Within rev-vdW-DF2, the band of the free O-H stretch of hydrogen-bonded OH2 bonded to Mg (one mode per cell) at the reacting site before the step Mg-O-H* + Hf(NMe2)4 → Mg-O-Hf(NMe2)3* + HNMe2 (earlier: MgCp2 binds at O-H and loses Cp as CpH, then H2O replaces the grafted group's Cp with OH, releasing CpH) on α-cristobalite SiO2(101) with 4.9 single silanols per nm² (1.6 nm² cell) (remark: not checked against measurements; other bonds also changed, which the equation doesn't show) is found to have an absolute IR intensity A per cell (E-field perpendicular to the surface) of 34 km/mol.